Calculated properties

compound, symmetry, case, functional, remark, result, lab value
CdCl2, "R-3m, #166", -, PBE+D3(BJ), without LO-TO splitting, highest optical phonon frequency at Γ 225 cm-1, -
CdCl2-type CdBr2, R-3m, at 2 GPa, HSE06@PBE, -, computed smallest valence-to-conduction band gap at the same k-point 3.978 eV, CdBr2 (R-3m) at ambient pressure: band gap 4.47 eV
RhTe, "P6_3/mmc, #194", -, PBEsol, -, ρ(300 K) 22.2 μΩ·cm, -
alpha-GeTe, -, at 1.5 GPa, PBEsol, -, relative volume variation -3.039 %, -